Calculated properties

Mg2ZnSn5O8 (Pmm2), Li substituting for Mg (site 2 of 2), 1 in 4 by HSE (remark: doubtful: it includes the strain energy of another functional's geometry) => substitution energy 1.17 eV
WPO5 (C2/c, No. 15), S at the P position (SP), substitution level 1/4 by r2SCAN+SOC => substitution energy 5.32 eV
TaSn4Se10 (P-3m1, No. 164), Te at the Se position (TeSe) (site 2 of 5), substitution level 1/30 by rVV10 => substitution energy 0.52 eV
orthorhombic perovskite NaUO3, N at the O position (NO) (4-fold site), substitution level 1/24 by HSE (remark: doubtful: it includes the strain energy of another functional's geometry) => substitution energy 5.22 eV
Ti3Ni (Pm-3n, No. 223), Hf at the Ti position (HfTi), substitution level 1/24 by r²SCAN => substitution energy 0.32 eV
La4Ag3Sn (I4/mmm, No. 139), Bi at the Sn position (BiSn), substitution level 1/4 by r²SCAN => substitution energy -0.19 eV
Hf4ZnGa (P4/mcc), Tl substituting for Ga, 1 in 4 by r²SCAN => substitution energy 1.83 eV
Fe4PtNi3 (P4/mmm, No. 123), Mn at the Ni position (MnNi) (site 1 of 3), substitution level 1/12 by SevenNet-l3i5 (machine-learned potential) => substitution energy 0.29 eV
MgCd6ZnSe8 (P-42m), S substituting for Se (next to 3 Cd and 1 Mg), 1 in 16 by DFT-LDA (remark: doubtful: it includes the strain energy of another functional's geometry) => substitution energy -0.32 eV
CaAuP (P63/mmc, No. 194), As at the P position (AsP), substitution level 1/8 by MACE-MPA-0 (machine-learned potential) => substitution energy 0.09 eV
Ti3HfCN3 (Pm-3m), Zr substituting for Hf, 1 in 4 by PET-MAD-S 1.6 (machine-learned potential) => substitution energy 0.23 eV
Sc3FeSi3 (C2/m, No. 12), Ti at the Sc position (TiSc) (10-fold site), substitution level 1/18 by HSE => substitution energy 0.36 eV
Sc3InN2 (P63/mmc), C substituting for N, 1 in 12 by MACE-MPA-0 (machine-learned potential) => substitution energy 2.36 eV
Y2ZnMnO6 (C2/m, No. 12), vanadium at the Mn position, substitution level 1/4 by r2SCAN+rVV10 => substitution energy -1.29 eV
MnAl6 (Cmcm), W substituting for Mn, 1 in 4 by HSE => substitution energy -0.89 eV
CaZnIn5 (P4/mmm, No. 123), Au at the Zn position (AuZn), substitution level 1/4 by PET-OMat-S (machine-learned potential) => substitution energy -0.63 eV